Computed values

1. LaNi3Si (P4mm): r²SCAN single-crystal elastic constant C66 30.4 GPa
2. Ca4GeSi (R-3m): HSE06 + SOC thermopower of the undoped material at 600 K assuming DOS-proportional scattering -798 μV/K, thermopower of the undoped material at 900 K assuming DOS-proportional scattering -526 μV/K
3. Cl2ISi (C2/m): r²SCAN+rVV10 shifted to the HSE06 gap energy at which direct absorption first reaches 10 per micrometre 5.55 eV
4. CaCoN3 (C2/m): r²SCAN root-mean-square displacement of Ca along one axis at 0 K 0.050 Å, root-mean-square displacement of Co along one axis at 0 K 0.045 Å, root-mean-square displacement of N along one axis at 0 K 0.065 Å
5. AlBBaF2O3 (P-62c), Be(B), under the most favorable growth conditions for the defect: r²SCAN with HSE06 band edges (remark: further charges may be stable) defect formation energy E^f for a mid-gap Fermi level 0.56 eV
6. Tl(NH3)2Cl (C2/c): r²SCAN+rVV10 root-mean-square displacement of Tl along one axis at 0 K 0.053 Å, root-mean-square displacement of N along one axis at 0 K 0.089 Å, root-mean-square displacement of H along one axis at 0 K 0.178 Å, root-mean-square displacement of Cl along one axis at 0 K 0.072 Å
7. Br6Rb2Ru (Fm-3m): r²SCAN+rVV10 ⟨V_Bader⟩(Rb) 27.5 Å3, ⟨V_Bader⟩(Ru) 13.9 Å3, ⟨V_Bader⟩(Br) 34.4 Å3
8. B2Na3O6Sc (P21/c), at T = 300 K: r²SCAN median phonon lifetime (heat-carrying modes, minimum-κ direction) 0.93 ps
9. S5Ta (P21/m): r²SCAN + SOC (remark: The undoped crystal's own electrons and holes change the coefficient by 10 μV/K or more up to 10²¹ per cm³ at 300 K, up to 10²¹ at 600 K and up to 10²¹ at 900 K, and the second set's often at heavier doping and lower temperature too. Those values, of which some even have their sign reversed, hang on the overlap, and on giving electrons and holes the same relaxation time. r2SCAN can close a real gap. HSE06 gives these bands no gap) undoped Seebeck coefficient along the third-best conducting direction at 600 K -7 μV/K
10. CaYAuZn (P4mm): r²SCAN electric field gradient V_zz at Au -10.3 ×10²¹ V/m², quadrupole asymmetry parameter for gold 0.00, magnitude of the Au quadrupole coupling constant 136 MHz, highest pure quadrupole resonance frequency of gold 67.8 MHz
11. F4O5Sr3Ti2 (I4/mmm): r²SCAN + SOC intrinsic conductivity normalised by the relaxation time τ at 900 K 3.6e-05 ×10¹⁸ per Ω m s
12. Fe14IrRu (Cmmm): r²SCAN magnitude of the Ir quadrupole coupling constant 45.2 MHz, highest pure quadrupole resonance frequency of iridium 24.7 MHz
13. Au2In3La3 (P-62m): r²SCAN magnitude of the Au quadrupole coupling constant 275 MHz, highest pure quadrupole resonance frequency of gold 137 MHz
14. Mo2S4Se2W (P3m1), valence-band holes: r²SCAN + SOC (remark: The undoped crystal's own electrons and holes change the coefficient by 10 μV/K or more up to 10¹⁹ per cm³ at 900 K, and the second set's often at heavier doping and lower temperature too. Those values hang on the gap, and on giving electrons and holes the same relaxation time. r2SCAN usually makes a gap too narrow. HSE06 gives these bands a gap of 1.08 eV) max. power factor/τ (Seebeck magnitude ≥ 100 μV/K, T = 600 K) 15 ×10¹⁰ W/(m K² s)
15. BCa3O3P (P63/mmc), valence-band holes: HSE06 + SOC maximum S²σ/τ at 300 K 45 ×10¹⁰ W/(m K² s), maximum S²σ/τ at 600 K 65 ×10¹⁰ W/(m K² s), maximum S²σ/τ at 900 K 73 ×10¹⁰ W/(m K² s)
16. Gd2O14S2Te2Zn (P-1), at T = 300 K: r²SCAN lattice thermal conductivity κ_L in the a direction 2.5 W/m·K, b-direction phonon thermal conductivity k_ph 1.8 W/m·K, lattice thermal conductivity κ_l in the c direction 1.8 W/m·K
17. CuIrRhS4 (Imma), 193Ir Mössbauer spectrum: r²SCAN electric quadrupole splitting at the iridium nucleus -2.15 mm/s, electric field gradient V_zz at Ir -14.0 ×10²¹ V/m², quadrupole asymmetry parameter for iridium 0.09
18. As4Ca2Pd3Ti (P-4m2): r²SCAN + SOC magnetic anisotropy constant K -0.031 MJ/m³, magneto-crystalline anisotropy energy E_MCA -0.037 meV per magnetic atom
19. Ba2IrPt3Sb4 (P-4m2): r²SCAN magnitude of the Ir quadrupole coupling constant 60.1 MHz, highest pure quadrupole resonance frequency of iridium 30.0 MHz
20. Bi4GeSe7 (P-3m1), electrons: HSE06 + SOC maximum S²σ/τ at 300 K 1.7 ×10¹⁰ W/(m K² s), maximum S²σ/τ at 600 K 4.5 ×10¹⁰ W/(m K² s), maximum S²σ/τ at 900 K 11 ×10¹⁰ W/(m K² s)
21. MnTi2Te6 (C2/m): r²SCAN + SOC magnetic anisotropy constant K 0.41 MJ/m³, magneto-crystalline anisotropy energy E_MCA 0.63 meV per magnetic atom
22. Al8Mn4Y (I4/mmm): r²SCAN + SOC magnetic anisotropy constant K -0.13 MJ/m³, magneto-crystalline anisotropy energy E_MCA -0.039 meV per magnetic atom
23. Li3O8Pt3 (R-3m): r²SCAN magnetic moment per atom 0.00 μB per atom
24. monoclinic AlNbO4 (C2/m), W(Nb): r²SCAN with HSE06 band edges 0–0 transition energy for hole capture starting from charge state 0 3.55 eV, Franck–Condon shift for hole capture at charge 0 0.93 eV, average vibrational quantum for hole capture by a center of charge 0 91 meV, lower bound on the electron–phonon coupling strength (Huang–Rhys S) for hole capture at defect charge 0 10.3, classical hole capture barrier (q = 0) 1.84 eV, photoluminescence peak energy for radiative recombination of a valence-band hole with the defect in charge state 0 2.62 eV
25. I41md NbAs(001) on Pa-3 PtP2(100): r²SCAN+rVV10 (remark: this method failed a lab check: work of separation) work of separation 2.02 J m-2
26. ordered Cs0.5K0.5FeI4 (C2/m): r²SCAN+U+rVV10 magnitude of the Fe spin magnetic moment with spin-orbit coupling 3.81 Bohr magnetons
27. Yb3Si5 on AlP(110): r²SCAN interface energy 0.26 J m-2
28. CrNi14Zn (P4/mmm): r²SCAN + SOC magnetic anisotropy constant K 0.058 MJ/m³, magneto-crystalline anisotropy energy E_MCA 0.0048 meV per magnetic atom
29. Cl6MnPbTl (P1): r²SCAN+U+rVV10 saturation magnetization 0.20 T
30. LuNbO4 (P2/c), holes: HSE06 + SOC thermopower at 900 K for a doping level of 1e+18 cm⁻³ 800 μV/K, thermopower at 900 K for a doping level of 1e+19 cm⁻³ 602 μV/K, thermopower at 900 K for a doping level of 1e+20 cm⁻³ 406 μV/K, thermopower at 900 K for a doping level of 1e+21 cm⁻³ 229 μV/K
31. Ba3O8P2 (R-3m), Li(i): r²SCAN with HSE06 band edges (remark: further charges may be stable) 0–0 transition energy for hole capture starting from charge state 0 6.24 eV, Franck–Condon shift for hole capture at charge 0 0.71 eV, average vibrational quantum for hole capture by a center of charge 0 51 meV, lower bound on the electron–phonon coupling strength (Huang–Rhys S) for hole capture at defect charge 0 13.8, classical hole capture barrier (q = 0) 10.79 eV, photoluminescence peak energy for radiative recombination of a valence-band hole with the defect in charge state 0 5.53 eV
32. MnPTa (Pnma): r²SCAN + SOC magnetic anisotropy constant K 0.38 MJ/m³, magneto-crystalline anisotropy energy E_MCA 0.095 meV per magnetic atom